[r2SCAN+rVV10] In8AsP7 [F-43m], (311) surface: E_surf = 0.99 J m⁻²
[DFT-r2SCAN] RbKNaAlH2F4 [P42/mmc]: bulk modulus B = 43 GPa